Calculated properties

Task: estimate the GGA-PBEsol result for Pt3RuY4(110) surface in P4/mmm, No. 123 (4.8 Å thick layer).
Answer: density of states within about 0.2 eV of the Fermi level 0.761 states/eV per atom

Task: estimate the HSE06 result for a (0001)-oriented film of Al4Ir2Mn (around 13 Å in thickness, indices relative to the ordered structure's axes, outermost Al exchanged for Sn).
Answer: density of states within about 0.2 eV of the Fermi level 0.320 states/eV per atom, spin polarisation near the Fermi level -6.38 % and largest spin moment on one atom 3.929 μB